Ti2Pt3 in I4/mmm by PET-OMat-S (machine-learned potential) → C44 80.54 GPa, Poisson's ratio (Hill) 0.341, longitudinal wave velocity of the polycrystalline aggregate 4.333 km/s, transverse elastic wave velocity in the polycrystal 2.127 km/s, Debye temperature Θ$_D$ from the average sound velocity 285.0 K
Mg2Sc2Cu in I4/mmm by SevenNet-0 (machine-learned potential) (remark: without LO-TO splitting) → maximum zone-center phonon frequency (no LO-TO splitting) 209 cm-1
In3GaN4 in I-42m, +3% biaxial strain in the (001) plane, other dimensions held by PBEsol+D3(BJ) → calculated bandgap energy 0.0 eV
Mg$_2$CaBa in P4/mmm, in the BaSrMg$_2$ lattice by PBEsol → mean NN distance 3.640 angstrom, average of the 8 shortest interatomic distances from the Ca site 3.640 angstrom